Task: estimate the r2SCAN meta-GGA result for YZr4Co5 (space group P4/mmm).
Answer: mean interband ε2 from 800 to 2500 nm 18

Q: What does r2SCAN meta-GGA give for Sc2Pd9In (space group P4/mmm)?
A: The mean interband ε2 from 800 to 2500 nm is 28.

Q: What does r2SCAN meta-GGA give for CaCuAlGe2 (space group I-4m2)?
A: The mean interband ε2 from 800 to 2500 nm is 15.

Q: What does r²SCAN+rVV10 give for BaFeC (space group P4/nmm)?
A: The mean interband ε2 from 800 to 2500 nm is 20.

Q: What does r2SCAN meta-GGA give for Hf5AuSb3 (space group P63/mcm)?
A: The mean interband ε2 from 800 to 2500 nm is 41.

Task: estimate the r2SCAN meta-GGA result for BaMgGa2Al (space group I-4m2).
Answer: mean interband ε2 from 800 to 2500 nm 25

Q: What does r2SCAN meta-GGA give for Ba3Zn3Si2 (space group Cmcm)?
A: The mean interband ε2 from 800 to 2500 nm is 19.

Q: What does r2SCAN meta-GGA give for YCoAl4 (space group Cmcm)?
A: The mean interband ε2 from 800 to 2500 nm is 37.

Task: estimate the r2SCAN meta-GGA result for MnCoSb (space group P4/nmm).
Answer: mean interband ε2 from 800 to 2500 nm 23

Task: estimate the r2SCAN meta-GGA result for HgPdRh2O6 (space group Cmmm).
Answer: mean interband ε2 from 800 to 2500 nm 9.0

Q: What does r2SCAN meta-GGA give for BiPtSe (space group P3m1)?
A: The mean interband ε2 from 800 to 2500 nm is 25.

Q: What does r2SCAN meta-GGA give for NiPdGe2 (space group Pmn21)?
A: The mean interband ε2 from 800 to 2500 nm is 27.

Q: What does r2SCAN meta-GGA give for Th2CoNiSi4 (space group Amm2)?
A: The mean interband ε2 from 800 to 2500 nm is 38.

Task: estimate the r2SCAN meta-GGA result for Nb4NiAs (space group P4/mcc).
Answer: mean interband ε2 from 800 to 2500 nm 51

Task: estimate the r2SCAN meta-GGA result for Ti2TaIn (space group P4/mmm).
Answer: mean interband ε2 from 800 to 2500 nm 33

Q: What does r2SCAN meta-GGA give for LaHfZrN3 (space group P2_1/m)?
A: The mean interband ε2 from 800 to 2500 nm is 22.

Q: What does r2SCAN meta-GGA give for CrRh (space group Cmmm)?
A: The mean interband ε2 from 800 to 2500 nm is 55.

Task: estimate the r2SCAN meta-GGA result for Ag5Au (space group P4/mmm).
Answer: mean interband ε2 from 800 to 2500 nm 6.0

Task: estimate the r2SCAN meta-GGA result for Pd9PtZn2 (space group P4/mmm).
Answer: mean interband ε2 from 800 to 2500 nm 62

Task: estimate the r2SCAN meta-GGA result for ScHf3 (space group Imm2).
Answer: mean interband ε2 from 800 to 2500 nm 33

Task: estimate the r2SCAN meta-GGA result for V16SiC4 (space group C2/m).
Answer: mean interband ε2 from 800 to 2500 nm 52

Task: estimate the r2SCAN meta-GGA result for Hf5Co2Ir (space group I4/mcm).
Answer: mean interband ε2 from 800 to 2500 nm 44

Q: What does r2SCAN meta-GGA give for SrAg4F12 (space group Im-3m)?
A: The mean interband ε2 from 800 to 2500 nm is 9.1.

Task: estimate the r2SCAN meta-GGA result for CuAgAuZn2 (space group Cmcm).
Answer: mean interband ε2 from 800 to 2500 nm 36

Task: estimate the r²SCAN+rVV10 result for PtTeS (space group C2/m).
Answer: mean interband ε2 from 800 to 2500 nm 23

Q: What does r²SCAN+rVV10 give for RhSe4 (space group P2_1/c)?
A: The mean interband ε2 from 800 to 2500 nm is 11.

Task: estimate the r2SCAN meta-GGA result for CaIr2P (space group I4_1/amd).
Answer: mean interband ε2 from 800 to 2500 nm 30

Q: What does r2SCAN meta-GGA give for Zr5Ru4Zn (space group P4/mmm)?
A: The mean interband ε2 from 800 to 2500 nm is 39.

Task: estimate the r2SCAN meta-GGA result for Hf2CuGe4 (space group Cmcm).
Answer: mean interband ε2 from 800 to 2500 nm 39

Task: estimate the r²SCAN+rVV10 result for Hf3CBi2 (space group Immm).
Answer: mean interband ε2 from 800 to 2500 nm 20

Q: What does r2SCAN meta-GGA give for La3Ga4Ge (space group I4/mcm)?
A: The mean interband ε2 from 800 to 2500 nm is 36.

Q: What does r2SCAN meta-GGA give for La2Rh4Sn3 (space group Cmce)?
A: The mean interband ε2 from 800 to 2500 nm is 39.